formula	symmetry	functional	remark	formation energy [eV per atom]
KTlBr2	R-3m	N12	-	-1.26
orthorhombic sodium cobalt sulfide Na₂CoS₂	Ibam, No. 72	optB88-vdW	doubtful: it includes the strain energy of another functional's geometry	-0.88